DFT results

With r2SCAN, we obtain for the (110) surface of IrNi4Zn5 (P4/mmm) (8.3 Å film) (remark: doubtful: it includes the strain energy of another functional's geometry) a surface energy per unit area of 1.70 J/m^2.

With PBEsol, we obtain for a copper atom occupying a zinc lattice site (site 3 of 3) in Zn5S2Se3 (Cm) (1/15 substitution) (remark: doubtful) a net spin magnetic moment per cell of 0.194 μ_B and a maximum site-projected spin moment of 0.049 μ_B.

With r2SCAN, we obtain for a neutral nitrogen interstitial defect in Ti2AlC (R-3m) (28-atom simulation cell, with respect to the elemental phases) a ΔEf of -1.24 eV.

With PBEsol, we obtain for a cadmium atom occupying a calcium lattice site in Ca3UO6 (R-3) (1/12 substitution) a unit-cell parameter a of 9.554 Å, a unit cell dimension c of 11.34 Å, an average nearest-neighbor distance at the 6-coordinate dopant site of 2.370 Å and a relative change in mean atomic volume of -0.281 %.

Calculations on the (100) surface of Nb2In5 (P4/mbm) (5.0 Å film) with r2SCAN yield a nearest-neighbor distance averaged over all atoms of 2.934 Å, a slab thickness between the outermost nuclei of 5.455 Å and a shortest nearest-neighbor distance of 2.872 Å.

With MACE-MPA-0 (machine-learned potential), we obtain for a mercury atom occupying an indium lattice site (site 2 of 2) in CsYIn2Cl6 (R3) (1/6 substitution) an energy of substitution of 0.90 eV.

With r2SCAN, we obtain for Zn2WCu12 (C2/m) a mean atomic volume of 12.2 Å3/atom.

With r2SCAN, we obtain for a (001)-oriented Pt8Ge surface (I4/mmm) (4.0-Å-thick slab) a nearest-neighbor distance averaged over all atoms of 2.689 Å, a slab thickness between the outermost nuclei of 2.143 Å and a shortest nearest-neighbor distance of 2.677 Å.

Calculations on the (100) surface of Cd3Zn2S3Se2 (Imm2) (8.1 Å film) with r2SCAN+rVV10 yield an E_vac − E_CBM of 4.02 eV.

Calculations on a neutral Se vacancy in LaSnSe (I4/mmm) (30-atom cell, from the pure elements) with PBEsol yield a ΔEf of 3.12 eV.

Calculations on the (111) surface of Co (Fm-3m) (10.0 Å film) with HSE06 yield a computed E_gap of 0.00 eV. Experimentally, bulk Co (A1, Fm-3m) has a band gap of 0 eV (metallic, no gap).

With PBEsol+DMFT, we obtain for Ni2MnFe (C2) a largest screened d-shell local moment in the paramagnetic phase of 2.606 μ_B and a largest instantaneous d-electron local moment of 3.065 μ_B.